Calculated properties

compound	space group	functional	remark	excess enthalpy over a mechanical mixture of C2/m BiAsSe and C2/m SbAsSe [meV per atom]
Bi$_3$SbAs$_4$Se$_4$	Cm, monoclinic	LDA	doubtful: it includes the strain energy of another functional's geometry	1.513
BiSb$_3$As$_4$Se$_4$	Cm, monoclinic	HSE06+D3(BJ)	doubtful: it includes the strain energy of another functional's geometry	3.319